| Formula | Space group | Case | Functional | Remark | Result |
|---|---|---|---|---|---|
| BiLaO<sub>2</sub>Te | I4mm | substitutional lead on the bismuth site (PbBi), 1/5 substitution | MVS | doubtful: the moment doesn't fit the electron count, so bands are partly filled on this k-mesh | total spin magnetic moment of the cell 0.740 μB; maximum atom-resolved spin moment 0.084 μB |
| BGaNP | - | substitutional zinc on the gallium site (ZnGa) in a sheet, 1/8 substitution | HSE06 | doubtful | total spin magnetic moment of the cell 1 μB |
| HgTeSe2 | - | Sb substituting for Se in a sheet, 1 in 24 | r2SCAN+D3(BJ)-ATM | - | total spin magnetic moment of the cell 1 μB; maximum atom-resolved spin moment 0.098 μB |
| AsP | - | Ge substituting for As in a sheet, 6.25% Ge | PBEsol | - | total spin magnetic moment of the cell 1 μB; maximum atom-resolved spin moment 0.189 μB |
| Ba<sub>2</sub>CoO<sub>7</sub>Si<sub>2</sub> | C2/c | substitutional nitrogen on the oxygen site (NO) (site 2 of 4), 1/28 substitution | r2SCAN+rVV10 | - | total spin magnetic moment of the cell 13 μB; maximum atom-resolved spin moment 2.738 μB |
| CaMgP<sub>2</sub>Se<sub>6</sub> | - | neutral magnesium antisite on the phosphorus site (MgP) in a sheet, 30-site supercell | PBEsol | doubtful | total spin magnetic moment of the cell 0.000 μB; maximum atom-resolved spin moment 0.159 μB |
| AsNi<sub>2</sub>O<sub>6</sub>Sc | R3 | neutral vacancy on the nickel sublattice (VNi) (site 2 of 2), 40-site supercell | PBEsol | - | total spin magnetic moment of the cell 0.000 μB; maximum atom-resolved spin moment 1.408 μB |
| corundum-type In<sub>2</sub>O<sub>3</sub> | - | substitutional gold on the indium site (AuIn), 1/12 substitution | AM05 | - | total spin magnetic moment of the cell 1.96 μB; maximum atom-resolved spin moment 0.785 μB |
| orthorhombic HfO<sub>3</sub>Sr | Pnma | substitutional calcium on the hafnium site (CaHf), 1/8 substitution | PBEsol | - | total spin magnetic moment of the cell 1.995 μB; maximum atom-resolved spin moment 0.205 μB |
| Ag2HgGeSe2Te2 | C2 | Ni substituting for Ag, 1 in 8 | N12 | doubtful | total spin magnetic moment of the cell 0.188 μB; maximum atom-resolved spin moment 0.133 μB |
| AlIn<sub>6</sub>Sb<sub>7</sub> | Imm2 | neutral vacancy on the indium sublattice (VIn) (site 2 of 3), 28-site supercell | PBEsol | doubtful | total spin magnetic moment of the cell 0.213 μB; maximum atom-resolved spin moment 0.047 μB |
| CuGeNi<sub>6</sub> | P-6m2 | neutral vacancy on the nickel sublattice (VNi) (site 2 of 2), 24-site supercell | PBEsol | doubtful | total spin magnetic moment of the cell 4.097 μB |